Simulation summary

BuSH adsorbed on bare Co(0001) (molecular adsorption, coverage 1.19 nm⁻²) was studied in r2SCAN+rVV10 (remark: at best metastable, as a reacted form is lower in r2SCAN+rVV10), where its net Bader charge on the adsorbate equals -0.09 e, its work function change on adsorption equals -1.38 eV and its magnitude of the adsorbate's Hirshfeld spin moment equals 0.05 μB.

the Si(100)-(2×1) surface bearing one OH and one H per Si–Si dimer (all OH on the same side of the row) plus adsorbed atomic nitrogen (coverage of 0.85 × 10¹⁴ cm⁻²) was studied in r2SCAN+rVV10 (remark: the gap nearly closes, so it's sensitive to the cell and method; a bond of the surface opens), where its deformation energy of the surface equals 1.17 eV, its interaction energy of the deformed adsorbate and surface equals -6.12 eV, its nonlocal dispersion term of the adsorption energy equals -0.08 eV, its zero-point energy change on adsorption equals 0.10 eV and its highest harmonic wavenumber of the adsorbate equals 1119 cm-1.